monoclinic AlNaK2O3 [#12], (100) surface / DFT (r2SCAN) / surface energy: 0.57 J m-2
Ba2Ti3O8 [C2/c] / r²SCAN+U / net magnetization: 0.00 μB per atom